Simulation summary

Q: What does rev-vdW-DF2 give for the reaction SiH3SiH2SiH2* → SiH3SiH2* + SiH2* on Si-terminated MnP-type RhSi(011) (axes b < a < c) (remark: not checked against measurements; an adsorbate has partly split)?
A: The reaction energy with each species adsorbed separately is -0.65 eV.

Task: estimate the PBE0-D3(BJ)//ωB97X-D3(BJ) result for the gas-phase conversion of Rh(CH₂CHCH₂)₃ to Rh(CH₂CHCH₂)₂(SiCl₃) via silylation by SiHCl₃ with release of CH₃CHCH₂ (remark: not checked against measurements).
Answer: molar reaction enthalpy ΔrH at T = 298 K -87.9 kJ mol⁻¹